DFT results

When the neutral point defect v$_{Sr}$ in SrCo$_{2}$Ga$_{3}$ (No. 63) (24 atoms/cell) is calculated with DFT-PBEsol, the mean density of states in a window of roughly ±0.4 eV centred on E$_{F}$ is 0.710 states/eV per atom.

When the point defect Ta$_{Sc}$ in CrB-type ScSi (1 out of 14) is calculated with DFT-r2SCAN, the mean density of states in a window of roughly ±0.4 eV centred on E$_{F}$ is 0.474 states/eV per atom.

When Li substituting for Pd in Y3Pd2Zn (P4/mmm) (1 in 8) is calculated with SCAN+rVV10, the mean density of states in a window of roughly ±0.4 eV centred on E$_{F}$ is 0.629 states/eV per atom.

When Zr$_{2}$TiRh$_{3}$ (No. 71) is calculated with DFT-PBEsol, the mean density of states in a window of roughly ±0.4 eV centred on E$_{F}$ is 0.570 states/eV per atom.

When the point defect Sc$_{Y}$ in Y$_{2}$Co$_{3}$ZnGe$_{4}$ (No. 21) (1 out of 6) is calculated with AM05, the mean density of states in a window of roughly ±0.4 eV centred on E$_{F}$ is 0.742 states/eV per atom, the spin polarization near E$_{F}$ is -13.11 %, the net μ$_{spin}$ per cell is 1.883 μ_B and the largest local magnetic moment (spin contribution) is 0.666 μ_B.

We ran DFT (LDA) on CaSc$_{2}$Pt$_{3}$ (No. 123) and found that its mean density of states in a window of roughly ±0.4 eV centred on E$_{F}$ is 0.512 states/eV per atom.

When ZrTiTaGe$_{2}$ (No. 65) is calculated with optB88-vdW, the mean density of states in a window of roughly ±0.4 eV centred on E$_{F}$ is 0.550 states/eV per atom and the energy relative to the composition-weighted average of Ti$_{2}$TaGe$_{2}$ and Zr$_{2}$TaGe$_{2}$ in their P4/mbm forms is 18.33 meV atom⁻¹.

When vanadium at the Pt position (site 1 of 3) in TaPt$_{3}$Se$_{6}$Te$_{2}$ (No. 156) (1 out of 9) is calculated with r2SCAN+D3(BJ) (remark: doubtful: the cells may be in different spin or electronic states, so their differences needn't come from the stated change), the mean density of states in a window of roughly ±0.4 eV centred on E$_{F}$ is 0.361 states/eV per atom.

We ran DFT-r2SCAN on the point defect In$_{Co}$ in Co$_{2}$FeSi (No. 225) (1 out of 16) and found that its mean density of states in a window of roughly ±0.4 eV centred on E$_{F}$ is 0.516 states/eV per atom, its spin polarization near E$_{F}$ is -47.24 %, its net μ$_{spin}$ per cell is 46.4 μ_B and its largest local magnetic moment (spin contribution) is 3.093 μ_B.

We ran DFT (LDA) on the point defect Lu$_{Au}$ in A15 V$_{3}$Au (No. 223) (1 out of 8) and found that its mean density of states in a window of roughly ±0.4 eV centred on E$_{F}$ is 1.392 states/eV per atom.

We ran rev-vdW-DF2 on a neutral Au vacancy in SrAu3Ag2 (P6/mmm) (36-atom cell) and found that its mean density of states in a window of roughly ±0.4 eV centred on E$_{F}$ is 0.367 states/eV per atom.

When the point defect Pt$_{Al}$ (site 1 of 3) in TiAl$_{2}$ (No. 65) (1 out of 24) is calculated with r2SCAN+SOC, the mean density of states in a window of roughly ±0.4 eV centred on E$_{F}$ is 0.461 states/eV per atom.